Computed values

Calculations on Ti9ZnIn2 (space group P4/mmm) with HSE12s yield a near-Fermi-level density of states (DOS, window half-width ≈ 0.4 eV) of 0.889 states/eV per atom. With r²SCAN, we obtain for W substituting for Mo in MoN (space group P3m1) (1 in 18) a near-Fermi-level density of states (DOS, window half-width ≈ 0.4 eV) of 0.549 states/eV per atom.